Crystal; Symmetry; Case; Theory; Result
B-Ta2O5; C2/c; substitutional F impurity at the O site, 8f Wyckoff site, 2 Ta neighbours, mean distance 1.92 Å; DFT-HSE06; "d_min(F–Ta), q = +1 2.01 Å; Δr(F) from the lattice site, q = +1 0.07 Å; d_min(F–Ta), q = 0 2.05 Å; Δr(F) from the lattice site, q = 0 0.09 Å"
Ta3N5; Cmcm; substitutional F impurity at the N site, 8f Wyckoff site, 3 Ta neighbours, mean distance 2.01 Å; DFT-HSE06; "d_min(F–Ta), q = +2 2.16 Å; Δr(F) from the lattice site, q = +2 0.06 Å"